Calculated properties

HISS predicts that the complex formed by a substitutional Ti impurity at the Si site and a substitutional Mg impurity at the Si site in 4H-silicon carbide (on two quasi-cubic Si lattice sites, total spin moment 1 μB in the -1 charge state and 0 μB in the -2 charge state) (remark: such barriers missed their lab check, and real ones can be far lower) has a classical e⁻ capture barrier (CCD curve crossing, q_initial = -1) of 1.59 eV, a Marcus electron-capture barrier, q = -1 of 1.75 eV and a Marcus activation energy for hole capture by the defect in charge state -2 of 0.42 eV.

rev-vdW-DF2 predicts that SiBrCH3 adsorbed on Sc/Si-terminated ScSi(010) (axes c < a < b) (remark: some starts fell apart, so it may be short-lived) has a net adsorbate charge (Bader partitioning of the electron density) of -0.66 e, an adsorption-induced work function change at a coverage of one adsorbate per 1.16 nm² of 0.80 eV and a highest-frequency harmonic mode of the adsorbate of 2978 cm-1.

r2SCAN gives a Li substitutional in cubic diamond (carbon) (net magnetization 2 μB (q = -1), 1 μB (q = -2)) a configuration-coordinate difference ΔQ between the q = -1 and q = -2 equilibrium geometries of 0.54 amu^½ Å and a maximum ionic displacement between the -1 and -2 charge states of 0.14 Å.

HSE06-D3(BJ)//r²SCAN+rVV10 predicts that the reaction O-TiCl3* + H2O → O-TiCl2(OH)* + HCl (co-reactant's ligand exchange; following O-H* + TiCl4 → O-TiCl3* + HCl; the grafted Ti is bonded to two O and one OH of the surface) on a-Ta2O5 (4.7 OH/nm²) (1.27 nm² surface cell) (remark: r2SCAN+rVV10 missed its lab check on barriers; a higher saddle may lie on the way; one patch of a glass that a learned potential made; the barrier may be largely the molecule's release from another site) has a transition-state energy above the adsorbed reactants of 0.97 eV, a ΔE‡ relative to separated reactants of 0.09 eV, a reverse barrier from an intermediate of 0.49 eV and a maximum rise in energy from any state to a later one on the full reaction and desorption profile of 1.19 eV.

LDA gives Er-doped polar orthorhombic ZrO2 (Pca2₁) with Er on 6.25% of cation sites and charge-compensating vacancies on 1.56% of O sites ((111) film, +2% biaxial strain, Zr30Er2O63 SQS cell, homogeneous polarization switching via Pbcm with O crossing the cation planes) (remark: the same calculation in r2SCAN+rVV10 missed its lab check; real films switch at far lower fields) an Ec (intrinsic, max. path slope, forward) of 18.4 MV/cm and an intrinsic coercive field from max. dE/dP along the path, backward switching of 16.8 MV/cm.

r2SCAN predicts that a Zn atom (neighbours O at 2.03, 2.06, 2.11 and 2.28 Å; H at 1.65 Å; nearest metal Zn at 2.80 Å; 1.65 Å from the defect) at an O vacancy holding one H (charge -1; as H on metal; the missing O was bonded to 4 Zn; nearest metals Zn at 1.7 Å, Zn at 1.8 Å, Zn at 2.3 Å, Zn at 3.2 Å and Zn at 3.4 Å) in amorphous ternary oxide containing indium and zinc in a mole ratio of 1 to 2 (remark: such values missed their lab check; a learned potential made the glass; it may ionize in a larger cell; metals trap two of the electrons, and in HSE06 such forms are almost never as stable as charge +1; includes a lasting rearrangement of the glass) has a ⁶⁷Zn NMR quadrupolar coupling parameter C_Q of -16.4 MHz and an asymmetry parameter η of the electric field gradient tensor of 0.45.

HSE06 ΔSCF gives a Si atom (bonded to 3 O at 1.62 to 1.64 Å and 1 Si at 2.41 Å; 1.3 Å from the defect's centre; 2.6 Å into the amorphous SiO2 from the interface) at an O vacancy (charge 0; 3.4 Å into the amorphous SiO2 from the interface) in a stack of SiO2 on Si0.75Ge0.25(110) strained to Si (remark: atoms' shifts narrowly missed their lab check; one small model of the interface; the frozen core made Si's shifts 12% too large in test molecules; includes this model's interface dipole) a Si 2p CLS vs. the mean BE in the defect-free Si0.75Ge0.25 interior of 3.09 eV.

r²SCAN on HSE06 geometries gives a substitutional Cr impurity at the Zr site in monoclinic zirconia in No. 14 (charge -1, spin 3/2, about C1 symmetry, nucleus: O with 1 Cr at 1.93 Å and 2 Zr at 2.02 to 2.14 Å, 1.93 Å from the atom with the most spin) (remark: in a test radical the isotropic part was over 25% off the all-electron value) a ¹⁷O A_iso of 1.17 MHz and an anisotropic ¹⁷O hyperfine coupling constant b (A∥ = a + 2b) of 1.58 MHz.

a mean-field microkinetic model on optB88-vdW//rev-vdW-DF2 (worse than guessing on published processes) predicts that thermal atomic layer deposition of copper on the Cu(111) surface using [Cu(iPr-amd)]2 followed by B2H6 (doses: 10 Pa for 2 s then 100 Pa for 10 s, with 5 s purges, iPr-amd: N,N'-diisopropylacetamidinate) (remark: this model missed its lab check; the precursor already loosens a ligand as it lands; the model has no sink for the precursor's carbon, so any that stays limits growth; unlimited, CVD-like growth from an endless supply of gas) has a net areal density of Cu atoms added per cycle at 100 °C of 14 atoms/nm².

PBEsol ΔSCF on r²SCAN+rVV10 geometries gives a Zn atom (in C2H5Zn; bonded to C, and to 2 O of the surface) of the adsorbed product of the step O-H* + ZnEt2 → O-ZnEt* + C2H6 on amorphous HfO2 with 6.7 OH per nm² (coverage 0.84 per nm²) (remark: not checked against measurements; one small patch, and a learned potential made the glass; the product may have lower forms) a Zn 2p3/2 core-level shift vs. Zn bonded to 2 C in gas-phase diethylzinc of -2.01 eV.

r²SCAN+rVV10 on rescaled r²SCAN geometries gives B trapped at a vacancy of V in V2N in P-31m (B next to 1 N) (remark: not checked against measurements; the lowest interstitial has a host atom off its site, which may take a high barrier to reach; in the undisturbed crystal it would dissolve less, bind to vacancies more strongly and perhaps move faster) an interstitial B–vacancy binding energy without zero-point correction (positive = attractive) of 0.34 eV and a B–vacancy binding energy (relative to interstitial B, positive for attraction, with r2SCAN ZPE correction) of 0.37 eV.

r²SCAN+rVV10//rev-vdW-DF2 predicts that the reaction Si3H8* → SiH3SiHSiH3* + H* on Si-terminated TaSi2(10-12) precovered with 3.9 N(CH3)2 per nm² (1.53 nm² surface supercell) (remark: the same calculation in rev-vdW-DF2 missed its lab check on clean surfaces' barriers; the saddle has no imaginary mode on a rigid slab; the layer rearranges into a higher form than its reference, and a lower one may exist; the saddle is mainly another motion than the bond's breaking; it binds differently on the clean surface) has a ΔΔE_TS (covered − clean, each vs. gas phase) of 1.22 eV.

HISS predicts that an O dangling bond (backed by three Hf) with Cl in place of the O near the interface of amorphous HfO2 on monolayer MoS2 (a-HfO2 side of interface 1, d = 2.0 Å) (remark: one site in one model; not checked against measurements) has a passivation reaction energy (negative if exothermic) exchanging atoms with Cl2 molecules and O2 molecules (Fermi level at mid-gap of monolayer MoS2) of -0.43 eV.

rev-vdW-DF2 predicts that adsorbed Ru(CO)5 on Ru(0001) with preadsorbed O at 10.1 atoms/nm² (1.59 nm² surface supercell) (remark: an adsorbed state may be short-lived) has a nearest-neighbor distance from adsorbate Ru to surface Ru of 2.67 Å, a shortest C–Ru bond length between adsorbate and surface of 1.92 Å, a maximum Ru-C bond length within the adsorbate of 2.48 Å and a maximum C-O bond length within the adsorbate of 1.17 Å.

LAK on r²SCAN geometries predicts that an O atom (bonded to 4 Ga; to 3 Ga without the defect; 2.78 Å from the defect) at an O vacancy (charge +2; the missing O was bonded to 3 Ga; nearest metals Ga at 1.9 Å, Ga at 2.2 Å, Ga at 2.9 Å, Ga at 3.0 Å and Ga at 3.2 Å) in amorphous-phase Ga2O3 (remark: such values missed their lab check; a learned potential made the glass; includes a lasting rearrangement of the glass) has an electric quadrupole coupling constant C_Q of the O-17 nucleus of 3.53 MHz.

r2SCAN gives interstitial O near the interface of SiO2 on Si0.5Ge0.5(001) strained to Si (1.7 Å inside the Si0.5Ge0.5 from interface no. 1, bonded to 2 Si for the 0 charge state, to 3 Si for the -2 charge state) (remark: one site in one model; shallow levels aren't counted) a stable charge state across the Si0.5Ge0.5 band gap of 0.00 e.

LDA gives tetragonal (P42/nmc) HfO2 co-doped with 6.25 at.% Sr and 6.25 at.% W (cation basis) (zero stress, one Hf28Sr2W2O64 special quasirandom structure (SQS)) (remark: the same calculation in r2SCAN+rVV10 missed its lab check; the tetragonal cell is distorted, and is tetragonal only on average) a direction-averaged clamped-strain static permittivity of 28.0, a minimum principal static dielectric constant (clamped, constant strain) of 24.4, a middle principal static relative permittivity at fixed strain of 28.1 and a largest principal static relative permittivity ε^S of 31.5.

LAK on r²SCAN geometries gives an O atom (bonded to 1 Ga and 2 Zn; 3.10 Å from the defect) at an O vacancy (charge +2; the missing O was bonded to 1 Ga and 3 Zn; nearest metals Zn at 2.4 Å, Zn at 2.5 Å, Zn at 2.6 Å, Ga at 2.7 Å and In at 3.1 Å) in amorphous In-Ga-Zn-O (In:Ga:Zn = 3:2:1) (remark: such values missed their lab check; a learned potential made the glass) an electric quadrupole coupling constant C_Q of the O-17 nucleus of 3.82 MHz.

ωB97X-D3(BJ) gives the transition state of the gas-phase silylation Pt(acac)2 + SiHCl3 → Pt(SiCl3)(acac) + Hacac (singlet path, step 1 of 2; Hacac: acetylacetone (enol), acac: acetylacetonate) a magnitude of the imaginary wavenumber of 242 cm-1, a length of the additional Pt-H bond between the two reactants of 1.88 Å, a MBO of the extra Pt–H bond between the two reactants of 0.22 and a sum of Hirshfeld charges on the atoms of the first reactant of 0.15 e.

PBE0-D3(BJ)/SMD//B3LYP-D4 predicts that aqueous Ge-Si scission with OH⁻ as the etching species (GeH2(SiH3)-SiH3 cluster for SiGe) (no added explicit waters, c(etchant) = 1 mol dm⁻³, adduct-free direct pathway) (remark: this method missed its lab check; with so few waters the separated reactants lie too high, so the etchant seems too reactive) has a ΔG of the reactant complex vs. separated reactants (25 °C) of 17.2 kJ mol⁻¹, a relative Gibbs energy ΔG of the intermediate (bond cleaved, incoming group bound to the central atom, 25 °C, separated reactants as zero) of 50.6 kJ mol⁻¹, a ΔG of TS2 vs. separated reactants (H transfer, 25 °C) of 71.0 kJ mol⁻¹ and a Gibbs free energy of the product complex relative to the separated reactants at 25 °C of 24.6 kJ mol⁻¹.

r2SCAN predicts that an O atom (bonded to 3 In and 1 Ga at 1.81 to 2.63 Å) in amorphous ternary oxide containing indium and gallium in a mole ratio of 2 to 1 (quenched sample no. 3, free of defects) (remark: such values missed their lab check; a learned potential made the glass) has an electric quadrupole coupling constant C_Q of the O-17 nucleus of 3.13 MHz and an asymmetry parameter η of the electric field gradient tensor of 0.52.

r²SCAN+rVV10 gives wurtzite ZnO with Na on 25% of the cation sites and Al on 25% of the cation sites (stress-free, one quasi-random Zn24Na12Al12O48 cell, single domain) (remark: this method missed its lab check) a d33 of 16.7 pm/V, a d31 of -7.4 pm/V, a d15 of -11.4 pm/V and a d33,f with in-plane substrate clamping, along c of 8.58 pm/V.

RPBE gives NO adsorbate on the unpassivated Ta-terminated θ-TaN(0001) surface (intact molecule, surface coverage 1.12 nm^-2) (remark: the same calculation in r2SCAN+rVV10 missed its lab check; the surface is metastable, as it has a lower form; at best metastable, as a reacted form is lower in r2SCAN+rVV10) a ΔE_ads (negative means binding) of -3.90 eV.

ωB97X-D3(BJ) predicts that gaseous Mg(SiMe3)2⁺ (doublet, cation of: bis(trimethylsilyl)magnesium) has a ZPVE of 6.078 eV.

HSE06 on r²SCAN geometries predicts that a Zn atom (bonded to 4 O; 2.64 Å from the defect) at two interstitial H from a split H2 (charge 0; as one H on metal and a hydroxyl; the metals nearest to either H are Zn at 1.6 Å, Zn at 2.4 Å, In at 2.5 Å, Zn at 2.6 Å and In at 2.7 Å) in amorphous ternary oxide containing indium and zinc in a mole ratio of 2 to 1 (remark: such values missed their lab check; a learned potential made the glass) has a ⁶⁷Zn NMR quadrupolar coupling parameter C_Q of 41.9 MHz.

PBEsol gives adsorbed atomic N on the (110) surface of W in Im-3m (unreconstructed, with the step along [1-11], on the vicinal (5 4 -1) surface with terraces 11.6 Å wide, one N per 8.2 Å of step, with N at the step, bonded to 2 W of the terrace and 1 W of the step's foot) a vertical position with respect to the bulk-terminated step edge (positive upward) of -1.12 Å, a lateral distance from the unrelaxed step edge (positive towards the lower terrace) of 3.09 Å and a minimum N-W distance of 1.96 Å.

PW6B95-D3(BJ)//ωB97X-D3(BJ) gives the CpRu(CO)2Et + TiCl4 → CpRu(CO)2Cl + Ti(C2H5)Cl3 exchange in the gas phase (remark: not checked against measurements) an activation enthalpy at 298 K relative to the separated reactants on the singlet surface of 116.6 kJ mol⁻¹.

HSE06 gives a substitutional Be impurity at the Ga site in gallium nitride (GaN) (charge 0, spin 1/2, about C3v symmetry, nucleus: Be with 3 N at 1.71 Å, part of the defect, 2.65 Å from the atom with the most spin) a local p-channel spin population (PAW-sphere projection) of -0.002 electrons.

G0W0@ωB97X-D3(BJ)//ωB97X-D3(BJ) predicts that gaseous AlF2Br (name: bromodifluoroaluminium) (remark: not checked against measurements) has an ionization energy of occupied level 8, counted from the highest, degenerate levels grouped of 36.9 eV.

CCSD(T)//ωB97X-D3(BJ) gives the gas-phase dissociative electron attachment e⁻ + TiF4(NCMe) → TiF3(NCMe) + F⁻ (NCMe: acetonitrile) (remark: not checked against measurements; some of this molecule's thresholds have a large triples correction) a thermochemical threshold at 0 K of 2.11 eV.

HSE06-D3(BJ)//r²SCAN+rVV10 gives the etch step (*Si)3Si(CH3) + HF(g) → (*Si)2SiF(CH3) + *SiH (HF breaking the Si-Si back bond) on Si(111) surface with each topmost Si atom bonded to one H atom (1.15 nm² supercell) (remark: its k-points omit Γ, so the gap may be too wide) a theoretical gap between the highest occupied and lowest unoccupied levels of the thin slab before reaction, including surface states of 1.85 eV, a pre-reaction highest occupied energy level of the slab with respect to vacuum of -5.12 eV, a position of the slab's lowest empty level prior to reaction, with the vacuum level set to zero of -3.27 eV, a theoretical gap between the highest occupied and lowest unoccupied levels of the thin slab at the TS, including surface states of 1.84 eV and a theoretical bandgap of the thin slab with surface states in the adsorbed-product configuration of 1.84 eV.

HSE06 on r²SCAN+rVV10 geometries predicts that non-polar orthorhombic (Pbcn) HfO2 with Sc on 3.12% of the cation sites and V on 3.12% of the cation sites (stress-free, one quasi-random Hf30ScVO64 cell) (remark: not checked against measurements) has a theoretical band gap (counting any defect levels) of 3.6 eV.